[rev-vdW-DF2] elementary step CH3CH2CH2C* + * → CH3CH2CHC* + H* on Ru(0001): C-H bond length in the transition state (breaking bond) = 1.60 Å, imaginary frequency of the transition state (magnitude, rigid slab) = 808 cm-1, q_Bader(ads) at the TS = -0.48 e, zero-point energy correction to the forward activation energy = -0.13 eV
[rev-vdW-DF2] elementary step CH3OH* + * → CH2OH* + H* on Rh(211): C-H bond length in the transition state (breaking bond) = 1.45 Å, imaginary frequency of the transition state (magnitude, rigid slab) = 803 cm-1, q_Bader(ads) at the TS = 0.02 e, zero-point energy correction to the forward activation energy = -0.16 eV
[rev-vdW-DF2] elementary step CH3C(O)NCH* + * → CH3C(O)NC* + H* on Cu(111): C-H bond length in the transition state (breaking bond) = 1.57 Å, imaginary frequency of the transition state (magnitude, rigid slab) = 844 cm-1, q_Bader(ads) at the TS = -0.73 e, zero-point energy correction to the forward activation energy = -0.20 eV
[rev-vdW-DF2] H atom transfer from adsorbed CH3CH(CH3)N to the Si-terminated CoSi2(111) surface, leaving CH3C(CH3)N*: C-H bond length in the transition state (breaking bond) = 1.53 Å, imaginary frequency of the transition state (magnitude, rigid slab) = 903 cm-1, q_Bader(ads) at the TS = -1.17 e, zero-point energy correction to the forward activation energy = -0.16 eV
[rev-vdW-DF2] the reaction CH2CH* + O* → C2H2* + OH* on Ir(211): C-H bond length in the transition state (breaking bond) = 1.42 Å, H-O separation at the saddle point for the nascent bond = 1.25 Å, imaginary frequency of the transition state (magnitude, rigid slab) = 1619 cm-1, q_Bader(ads) at the TS = -0.82 e, zero-point energy correction to the forward activation energy = -0.17 eV
[rev-vdW-DF2] dissociation of adsorbed HCO into adsorbed CO and H on the Al/Ir-terminated IrAl(110) surface: C-H bond length in the transition state (breaking bond) = 1.20 Å, imaginary frequency of the transition state (magnitude, rigid slab) = 150 cm-1, q_Bader(ads) at the TS = -0.24 e, zero-point energy correction to the forward activation energy = -0.10 eV
[rev-vdW-DF2] elementary step CH2CHCH2* + * → CH2CCH2* + H* on Mo(321): C-H bond length in the transition state (breaking bond) = 1.67 Å, imaginary frequency of the transition state (magnitude, rigid slab) = 921 cm-1, q_Bader(ads) at the TS = -1.26 e, zero-point energy correction to the forward activation energy = -0.22 eV
[rev-vdW-DF2] the reaction cyclo[CH2CH2CH2CH2CHCH]* → cyclo[CH2CH2CH2CHCHCH]* + H* on Si-terminated TiSi(210) (axes b < c < a): C-H bond length in the transition state (breaking bond) = 1.55 Å, imaginary frequency of the transition state (magnitude, rigid slab) = 866 cm-1, q_Bader(ads) at the TS = -0.82 e, zero-point energy correction to the forward activation energy = -0.17 eV
[rev-vdW-DF2] loss of one H atom from adsorbed CH2N to the surface, forming HCN* and H*, on Al-terminated CuAl2(001) (θ phase) (remark: the surface itself rearranges): C-H bond length in the transition state (breaking bond) = 1.96 Å, imaginary frequency of the transition state (magnitude, rigid slab) = 458 cm-1, q_Bader(ads) at the TS = -2.41 e, zero-point energy correction to the forward activation energy = -0.17 eV
[rev-vdW-DF2] dissociation of adsorbed C2H4 to adsorbed CH2CH and H on Sc/Si-terminated ScSi(010) (unit cell with c < a < b): C-H bond length in the transition state (breaking bond) = 1.87 Å, imaginary frequency of the transition state (magnitude, rigid slab) = 718 cm-1, q_Bader(ads) at the TS = -1.19 e, zero-point energy correction to the forward activation energy = -0.15 eV
[rev-vdW-DF2] surface reaction CpH_ads → Cp_ads + H_ads on RuAl(100) with Al termination: C-H bond length in the transition state (breaking bond) = 1.69 Å, imaginary frequency of the transition state (magnitude, rigid slab) = 650 cm-1, q_Bader(ads) at the TS = -1.53 e, zero-point energy correction to the forward activation energy = -0.14 eV
[rev-vdW-DF2] cyclo[CCHCH2CH2CHCH]* + * → cyclo[CCHCH2CHCHCH]* + H* over Co(0001): C-H bond length in the transition state (breaking bond) = 1.47 Å, imaginary frequency of the transition state (magnitude, rigid slab) = 826 cm-1, q_Bader(ads) at the TS = -0.72 e, zero-point energy correction to the forward activation energy = -0.14 eV